{"formula": "MgBaO2", "sg": "P4/nmm", "xc": "LDA", "E_f [eV atom⁻¹]": -3.05}
{"formula": "Be2Li3NaTe3S", "sg": "Cm", "xc": "r2SCAN+rVV10", "E_f [eV atom⁻¹]": -0.92}
{"formula": "Pb4SSe2Te", "sg": "P4mm", "xc": "PET-MAD-S 1.6 (machine-learned potential)", "E_f [eV atom⁻¹]": -0.62}
{"formula": "PdB4", "sg": "R-3m", "xc": "MACE-MPA-0 (machine-learned potential)", "E_f [eV atom⁻¹]": 0.08}
{"formula": "Al4Ga2La", "sg": "Cmmm", "xc": "r2SCAN", "E_f [eV atom⁻¹]": -0.32}
{"formula": "Ru6GeSi2", "sg": "P-62m", "xc": "rVV10", "E_f [eV atom⁻¹]": -0.12}
{"formula": "HfCu2As2", "sg": "P-3m1", "xc": "PBEsol", "E_f [eV atom⁻¹]": -0.42}
{"formula": "Al3Ga3InAs7", "sg": "R3m", "xc": "r2SCAN-L", "remark": "doubtful: it includes the strain energy of another functional's geometry", "E_f [eV atom⁻¹]": -0.47}
{"formula": "SnAlNaTe4", "sg": "I-4", "xc": "MS1", "E_f [eV atom⁻¹]": -0.49}
{"formula": "zinc germanate", "sg": "I-42m", "xc": "vdW-DF", "E_f [eV atom⁻¹]": -1.72}
{"formula": "BiScK2Te4", "sg": "P2/m", "xc": "PBEsol", "E_f [eV atom⁻¹]": -0.92}
{"formula": "PbPdS4", "sg": "C2/m", "xc": "r2SCAN+D3(BJ)", "E_f [eV atom⁻¹]": -0.25}